We ran r2SCAN on Pt2MnAl (P4/mmm, #123) and found that its bare plasma frequency ωpl is 4.81 eV, its RMS Fermi velocity is 8.52 ×10⁵ m/s, its resistivity–mean free path product (ρλ) is 18.9 ×10⁻¹⁶ Ω m², its smallest intraband plasma frequency is 3.17 eV, its maximum plasma energy ħω_p is 7.01 eV and its product of bulk resistivity and mean free path (ρ0λ) along the optimal axis is 9.32 ×10⁻¹⁶ Ω m².
When Fe3NiIr2 (Cmmm, #65) is calculated with r2SCAN, the magnetic moment is 0.00 μB/atom.